First-principles data

Formula  Symmetry  Case  Functional  Theoretical minimum direct band gap [eV]
Pb4STe3  R-3m, No. 166  biaxially strained by +3% in the (0001) plane  HSE  0.878
Cd4Zn6TeS3Se6  Pm, No. 6  -  GGA-PBEsol  0.709